Calculated properties

Crystal; Space group; Case; Method; Remark; Result
ScAl; Pm-3m, No. 221; freestanding 1.07-nm-thick (111)-oriented thin film, 11 atomic planes thick, aluminum outermost on each side; RPBE on rescaled r2SCAN geometries; not checked against measurements; "excess energy over the bulk crystal (0 K, surplus atoms referred to Al metal) 0.306 eV/atom; excess energy per nominal surface area (0 K, surplus atoms referred to Al metal) 1.34 J/m²"
Re; P63/mmc; free-standing 1.05 nm thick (10-11) film, 10 atomic layers, both faces Re-terminated and cut 0.35 Å above the next layer; r2SCAN meta-GGA; not checked against measurements; "excess energy over the bulk crystal (0 K) 0.615 eV/atom; excess energy per nominal surface area (0 K) 3.53 J/m²"